Q: What does DFT (r2SCAN) give for Sc4CoNi2 (R-3m)?
A: The density is 4.86 g/cm³, the energy above competing phases is 55 meV/atom, the cohesive energy is 4.62 eV/atom and the states at Fermi level is 0.50 per eV per atom.

Task: estimate the r2SCANh result for SrHg7Zn8S16 (P1).
Answer: net magnetic moment 0.00 μB per atom

Q: What does PBE0 give for CaZrV2O8 (I-4m2)?
A: The net magnetic moment is 0.00 μB per atom.

Task: estimate the derived from HSE06, and from the study of doping limits (r2SCAN+rVV10, against HSE06's band edges) result for AgCdGaTe3 (Cm).
Answer: span between the two doping limits 0.64 eV

Task: estimate the DFT (r2SCAN) result for Mg2CdS3 (Cmc2_1).
Answer: electronic permittivity by r2SCAN 4.23

Q: What does DFT (r2SCAN) give for Ti3Ga2O (P4_132)?
A: The formation energy is -1.33 eV per atom.

Q: What does RPBE give for a (101)-oriented surface of SrPdBi2 (P4/nmm)?
A: The adsorption energy of H by RPBE is 0.208 eV, the adsorption energy of CO by RPBE is -0.52 eV and the adsorption energy of H less that of CO by RPBE is 0.73 eV.

Q: What does a fit to the RPA's screening (on r2SCAN's bands) give for orthorhombic lanthanum tantalate?
A: The inverse range of the screening is 1.40 Å⁻¹.

Q: What does hybrid DFT (HSE06) give for TmAgS2 (I4_1md)?
A: The density is 6.60 g/cm³ and the energy above competing phases is 18 meV/atom.

Task: estimate the DFT (r2SCAN) result for Sr8CdMn3Ge8O4S24 (I-4).
Answer: formation energy -1.45 eV per atom

Q: What does G0W0 from r2SCAN, before the exciton give for ZnAl4S7 (Pmn2_1)?
A: The calculated band gap by G0W0, before the exciton is 5.01 eV.

Q: What does DFT (r2SCAN) give for Ta2NbRh3 (Pmma)?
A: The bulk modulus is 247 GPa.